Simulation summary

| crystal | case | functional | remark | result |
|---|---|---|---|---|
| the reaction Ru(EtCp)2* → Ru(cyclo[C(CHCH3)CHCHCHCH])(EtCp)* + H* on Ru(0001) precovered with 0.6 (EtCp) per nm² | 1.59 nm² cell | optB88-vdW//rev-vdW-DF2 | the same calculation in rev-vdW-DF2 missed its lab check on clean surfaces' barriers | intrinsic activation energy of the surface step, from the adsorbed reactant 0.62 eV; change in apparent activation energy relative to the clean surface, both measured from the gas phase 0.20 eV |
| *CH2OH → *HCHO + *H on the Co/Si-terminated CoSi(100) facet | - | RPBE//rev-vdW-DF2 | - | intrinsic activation energy of the surface step, from the adsorbed reactant 0.74 eV |
| surface decomposition of (CH3)3CN* to CH3C(CH2)(CH3)N* + H* on the Si termination of Mo3Si(110) | - | r2SCAN+rVV10//rev-vdW-DF2 | the same calculation in rev-vdW-DF2 missed its lab check | intrinsic activation energy of the surface step, from the adsorbed reactant 1.39 eV |
| *CCH2CHC → *CCHCHC + *H over Ir(111) | - | RPBE//rev-vdW-DF2 | - | intrinsic activation energy of the surface step, from the adsorbed reactant 0.93 eV |
| reaction AlH(N(CH3)2)2* → Al(N(CH3)2)2* + H* on Al-terminated Al3Ti(110) | - | optB88-vdW//rev-vdW-DF2 | the same calculation in rev-vdW-DF2 missed its lab check | intrinsic activation energy of the surface step, from the adsorbed reactant 0.48 eV; TS energy vs. gas-phase reactant -2.31 eV |
| the reaction Ni(EtCp)* → Ni(cyclo[C(CHCH3)CHCHCHCH])* + H* on Ni(111) | - | RPBE//rev-vdW-DF2 | - | intrinsic activation energy of the surface step, from the adsorbed reactant 1.08 eV |
| *NH2NH → *NH2N + *H over Mo(111) | - | r2SCAN+rVV10//rev-vdW-DF2 | the same calculation in rev-vdW-DF2 missed its lab check | intrinsic activation energy of the surface step, from the adsorbed reactant 1.12 eV |
| reaction Al(Me-amd)Cl* → Al(Me-amd)* + Cl* on Al-terminated θ-CuAl2(001) | Me-amd: N,N'-dimethylacetamidinate | optB88-vdW//rev-vdW-DF2 | the same calculation in rev-vdW-DF2 missed its lab check | intrinsic activation energy of the surface step, from the adsorbed reactant 0.81 eV |
| C2H4* dissociation to CH2CH* + H* on Si-terminated PtSi(011) (cell axes ordered b < a < c) | - | optB88-vdW//rev-vdW-DF2 | the same calculation in rev-vdW-DF2 missed its lab check | intrinsic activation energy of the surface step, from the adsorbed reactant 1.72 eV; TS energy vs. gas-phase reactant -0.05 eV |
| ligand dissociation AlH2(N(CH3)2)* → AlH2* + N(CH3)2* on the Al/Sc-terminated (111) facet of Al3Sc | - | rev-vdW-DF2 | this method missed its lab check | intrinsic activation energy of the surface step, from the adsorbed reactant 0.71 eV; TS energy vs. gas-phase reactant -1.33 eV |
| *SiCl(CH3)3 → *Si(CH3)3 + *Cl over Co(0001) | - | optB88-vdW//rev-vdW-DF2 | the same calculation in rev-vdW-DF2 missed its lab check | intrinsic activation energy of the surface step, from the adsorbed reactant 0.70 eV; TS energy vs. gas-phase reactant 0.04 eV |
| *CHNC(CH3)NCH → *CHNC(CH3)NC + *H on the Al/Co-terminated CoAl(110) facet | - | r2SCAN+rVV10//rev-vdW-DF2 | the same calculation in rev-vdW-DF2 missed its lab check; the slab's lower magnetic state isn't used | intrinsic activation energy of the surface step, from the adsorbed reactant 0.39 eV |